According to DFT (r2SCAN), interstitial C next to interstitial H in diamond cubic Si (space group Fd-3m) (charge +1, Cs symmetry, atom: the defect's C, with 1 H and 3 Si as neighbours) has an on-site force constant along the stiffest axis (all other atoms fixed) of 36.4 eV/Å², a self-force constant along the middle principal axis with the rest of the lattice frozen of 23.4 eV/Å² and an on-site force constant along the softest direction (all other atoms fixed) of 21.1 eV/Å².
At the DFT (PBEsol) level, randomly located platinum vacancy defects (V_Pt) in orthorhombic PtSi (space group Pnma, orthorhombic) (12.0 defects per 100 lattice sites, i.e. 24% of the Pt sublattice) (remark: the perfect host distorts too; a cell changed shape, which a film might not allow) shows a typical Pt–Pt NN distance of 2.82 Å, a typical shortest Pt–Si distance for each Pt atom of 2.39 Å and a typical Si–Si NN distance of 2.65 Å.
At the DFT (LDA) level, HfO2 in space group Pca2₁ (No. 29) ((101) film, +2% biaxial strain, homogeneous switching via Pbcm with O crossing the cation planes) (remark: not checked against measurements) shows a polarisation switching barrier of 198.3 meV per formula unit and a switched charge density along c divided by two (Ps) of 69.8 μC/cm2.
At the DFT (r2SCAN) level, an O atom (neighbours Ga at 1.89 Å (which has 4 O), Zn at 2.02 Å (3 O), Ga at 2.04 Å (4 O), Zn at 2.19 Å (4 O); 2.15 Å from the defect) at an O vacancy (charge +1; the missing O was bonded to 1 Ga and 2 Zn; nearest metals Ga at 1.6 Å, Zn at 1.9 Å, Zn at 1.9 Å, Zn at 3.4 Å and Zn at 3.5 Å) in amorphous gallium zinc oxide with an atomic Ga:Zn ratio of 1:1 (remark: a learned potential made the glass; this form is never the stable one in HSE06) shows an atomic s spin population ρs in the PAW sphere of 0.008 electrons and a p-orbital spin population in the atom's PAW sphere of 0.042 electrons.
At the harmonic transition-state theory on optB88-vdW//rev-vdW-DF2 level, the surface reaction Nb(cyclo[CCHCHCHCH])(CO)4(ads) → Nb(CO)4(ads) + cyclo[CCHCHCHCH](ads) on NbSi2(10-12) (Si termination) (remark: the same calculation in rev-vdW-DF2 missed its lab check on barriers; the surface itself rearranges) shows a log10 kf(200 °C) in s⁻¹ of 3.8, a log10 kf(300 °C) in s⁻¹ of 5.9, a log10 kf(400 °C) in s⁻¹ of 7.4 and a log₁₀(k_−1/s⁻¹), reverse step, per site with θ = 1 for each reacting adsorbate, T = 300 °C of -1.9.
At the scalar-relativistic r2SCAN level, the Te + La system (two neutral atoms in free space) (lab energies for Te on stationary La, classical scattering off the repulsive wall of the lowest electronic state found) (remark: not checked against measurements) shows a nuclear stopping cross-section εn at an incident energy of 192 eV of 614 eV Å², a nuclear stopping cross-section εn at an incident energy of 576 eV of 1130 eV Å², a nuclear stopping cross-section εn at an incident energy of 1919 eV of 2060 eV Å² and a nuclear stopping cross-section εn at an incident energy of 5756 eV of 3280 eV Å².
At the r2SCAN+rVV10 level, ZnEt2 adsorbed on bare TiN(111), ending in Ti (coverage 0.68 per nm², reacted: split into ZnC2H5 (on Ti), C2H2 (on Ti) and 3 × H (on Ti), 1 Zn-C and 3 C-H bonds opened) (remark: this method missed its lab check; the slab's magnetism is unchecked; the slab's magnetism is probably much exaggerated; other products may be lower) shows a reactive adsorption energy from the gas (negative if exothermic) of -6.47 eV.
According to RPBE//r2SCAN+rVV10, hydroxylated β-Ga2O3(010), with 5.8 terminal OH and 5.8 bridging OH per nm², after adsorbing 1.5 HCl per nm² (1.37 nm² cell) has a shift of the vacuum level from the unmodified surface, relative to the potential deep in the slab of 0.13 eV.